Calculated properties

At the HSE06 level, In4GaAs4Sb in Cm shows a computed minimum vertical band gap of 0.245 eV.